At the r2SCAN ΔSCF on r2SCAN+rVV10 geometries level, a surface W atom (bonded to 10 W, and to 2 F of the adsorbate; 0.1 Å above the adsorbate-free surface's top heavy atom) beside reacted ClF3 (split into Cl (on W) and 3 × F (on W)) on bare (110)-oriented tungsten surface (adsorption density 0.88 nm⁻²) (remark: its lab check passed, but had no case like this; other products may be lower) shows a core-level W 4f7/2 binding energy (from the Fermi level, calibrated to one measured line) of 31.51 eV, a core-level W 4f7/2 binding-energy shift (relative to the substrate's own line) of 0.12 eV, an initial-state part of the W 4f7/2 shift (relative to the substrate's own line) of 0.37 eV and a final-state (screening) part of the W 4f7/2 shift (relative to the substrate's own line) of -0.25 eV.